CH3CHO on the (111) surface of platinum by rev-vdW-DF2 (remark: this method missed its lab check on binding energies) -> Gibbs free energy change on adsorption (harmonic) at 200 °C and 10 Pa 0.78 eV, Gibbs free energy change on adsorption (harmonic) at 300 °C and 10 Pa 1.05 eV, Gibbs free energy change on adsorption (harmonic) at 400 °C and 10 Pa 1.33 eV
C2H4 adsorbed on the Si-terminated HfSi(210) surface (b < c < a) by RPBE//rev-vdW-DF2 (remark: the same calculation in rev-vdW-DF2 missed its lab check on binding energies) -> Gibbs free energy change on adsorption (harmonic) at 200 °C and 10 Pa 0.85 eV, Gibbs free energy change on adsorption (harmonic) at 300 °C and 10 Pa 1.07 eV, Gibbs free energy change on adsorption (harmonic) at 400 °C and 10 Pa 1.28 eV
I atom adsorbed on the Si-terminated Mo5Si3(110) surface by RPBE//rev-vdW-DF2 (remark: the same calculation in rev-vdW-DF2 missed its lab check on binding energies) -> Gibbs free energy change on adsorption (harmonic) at 200 °C and 10 Pa -1.46 eV, Gibbs free energy change on adsorption (harmonic) at 300 °C and 10 Pa -1.25 eV, Gibbs free energy change on adsorption (harmonic) at 400 °C and 10 Pa -1.05 eV
CH3Br adsorbed on Si/Ti-terminated C54-TiSi2(131) (axes a < b < c) by optB88-vdW//rev-vdW-DF2 (remark: the same calculation in rev-vdW-DF2 missed its lab check on binding energies) -> Gibbs free energy change on adsorption (harmonic) at 200 °C and 10 Pa 0.09 eV, Gibbs free energy change on adsorption (harmonic) at 300 °C and 10 Pa 0.31 eV, Gibbs free energy change on adsorption (harmonic) at 400 °C and 10 Pa 0.53 eV
Al(CH3CH(CH2)CH3)2F on Al-terminated D0_23 ZrAl3(110) by r2SCAN+rVV10//rev-vdW-DF2 (remark: the same calculation in rev-vdW-DF2 missed its lab check on binding energies; some starts fell apart, so it may be short-lived) -> Gibbs free energy change on adsorption (harmonic) at 200 °C and 10 Pa -0.51 eV, Gibbs free energy change on adsorption (harmonic) at 300 °C and 10 Pa -0.21 eV, Gibbs free energy change on adsorption (harmonic) at 400 °C and 10 Pa 0.09 eV
AlF adsorbed on Rh(100) by RPBE//rev-vdW-DF2 (remark: the same calculation in rev-vdW-DF2 missed its lab check on binding energies) -> Gibbs free energy change on adsorption (harmonic) at 200 °C and 10 Pa -2.03 eV, Gibbs free energy change on adsorption (harmonic) at 300 °C and 10 Pa -1.79 eV, Gibbs free energy change on adsorption (harmonic) at 400 °C and 10 Pa -1.56 eV
Cu(P(CH3)3)Cp adsorbed on Al/Cu-terminated η2-CuAl(001) (axes b < c < a) by optB88-vdW//rev-vdW-DF2 (remark: the same calculation in rev-vdW-DF2 missed its lab check on binding energies) -> Gibbs free energy change on adsorption (harmonic) at 200 °C and 10 Pa -0.64 eV, Gibbs free energy change on adsorption (harmonic) at 300 °C and 10 Pa -0.36 eV, Gibbs free energy change on adsorption (harmonic) at 400 °C and 10 Pa -0.07 eV
CH4* on Al-terminated Ni2Al3(10-11) by rev-vdW-DF2 (remark: this method missed its lab check on binding energies) -> Gibbs free energy change on adsorption (harmonic) at 200 °C and 10 Pa 0.65 eV, Gibbs free energy change on adsorption (harmonic) at 300 °C and 10 Pa 0.79 eV, Gibbs free energy change on adsorption (harmonic) at 400 °C and 10 Pa 0.94 eV
NHNH on the (100) surface of iridium by optB88-vdW//rev-vdW-DF2 (remark: the same calculation in rev-vdW-DF2 missed its lab check on binding energies) -> Gibbs free energy change on adsorption (harmonic) at 200 °C and 10 Pa -1.77 eV, Gibbs free energy change on adsorption (harmonic) at 300 °C and 10 Pa -1.49 eV, Gibbs free energy change on adsorption (harmonic) at 400 °C and 10 Pa -1.22 eV
AlCl on Al/Ru-terminated RuAl(110) by rev-vdW-DF2 (remark: this method missed its lab check on binding energies) -> Gibbs free energy change on adsorption (harmonic) at 200 °C and 10 Pa -1.83 eV, Gibbs free energy change on adsorption (harmonic) at 300 °C and 10 Pa -1.60 eV, Gibbs free energy change on adsorption (harmonic) at 400 °C and 10 Pa -1.37 eV
HBr* on tetragonal MoSi2(110) (Mo/Si termination) by optB88-vdW//rev-vdW-DF2 (remark: the same calculation in rev-vdW-DF2 missed its lab check on binding energies) -> Gibbs free energy change on adsorption (harmonic) at 200 °C and 10 Pa 0.43 eV, Gibbs free energy change on adsorption (harmonic) at 300 °C and 10 Pa 0.64 eV, Gibbs free energy change on adsorption (harmonic) at 400 °C and 10 Pa 0.85 eV
CH2CNCCH on Co/Si-terminated CoSi2(110) by rev-vdW-DF2 (remark: this method missed its lab check on binding energies) -> Gibbs free energy change on adsorption (harmonic) at 200 °C and 10 Pa -2.49 eV, Gibbs free energy change on adsorption (harmonic) at 300 °C and 10 Pa -2.15 eV, Gibbs free energy change on adsorption (harmonic) at 400 °C and 10 Pa -1.81 eV
AlH3(N(CH3)3) adsorbed on Al/Cu-terminated θ-CuAl2(101) by optB88-vdW//rev-vdW-DF2 (remark: the same calculation in rev-vdW-DF2 missed its lab check on binding energies; a bond is so stretched that an adsorbate may be little more than its pieces) -> Gibbs free energy change on adsorption (harmonic) at 200 °C and 10 Pa 0.15 eV, Gibbs free energy change on adsorption (harmonic) at 300 °C and 10 Pa 0.42 eV, Gibbs free energy change on adsorption (harmonic) at 400 °C and 10 Pa 0.69 eV
adsorbed HCHO species on the N-terminated (10-11) facet of ε-phase TaN by RPBE//rev-vdW-DF2 (remark: the same calculation in rev-vdW-DF2 missed its lab check on binding energies) -> Gibbs free energy change on adsorption (harmonic) at 200 °C and 10 Pa -1.07 eV, Gibbs free energy change on adsorption (harmonic) at 300 °C and 10 Pa -0.81 eV, Gibbs free energy change on adsorption (harmonic) at 400 °C and 10 Pa -0.55 eV
AlF2I* on Al-terminated NiAl(100) by RPBE//rev-vdW-DF2 (remark: the same calculation in rev-vdW-DF2 missed its lab check on binding energies) -> Gibbs free energy change on adsorption (harmonic) at 200 °C and 10 Pa -0.79 eV, Gibbs free energy change on adsorption (harmonic) at 300 °C and 10 Pa -0.53 eV, Gibbs free energy change on adsorption (harmonic) at 400 °C and 10 Pa -0.27 eV